Q: What does LAK on r2SCAN geometries give for an O atom (bonded to 1 In, 1 Ga and 2 Zn; 3.50 Å from the defect) at an O vacancy (charge +2; the missing O was bonded to 2 In, 1 Ga and 1 Zn; nearest metals Ga at 2.1 Å, In at 2.4 Å, Zn at 2.6 Å, In at 2.8 Å and Zn at 3.2 Å) in amorphous InGaZnO4 (remark: such values missed their lab check; a learned potential made the glass; includes a lasting rearrangement of the glass)?
A: The oxygen-17 quadrupolar coupling C_Q is 2.93 MHz.